DFT results

r2SCAN+rVV10 predicts that a loss peak (mostly the O-H stretch of OH bonded to Si) in the infrared difference spectrum (after less before, reacting groups only, field normal to the surface, 20 cm-1 line width) of the step O-H* + SiMe3(NEt2) → O-SiMe2(NEt2)* + CH4 on amorphous SiO<sub>2</sub> surface model (OH coverage = 4.1 nm⁻²) (1.5 nm² cell) (remark: not checked against measurements; one small patch, and a learned potential made the glass; the product may have lower forms) has a loss of infrared intensity per cell, expressed as that of a single line of equal height of 60 km/mol.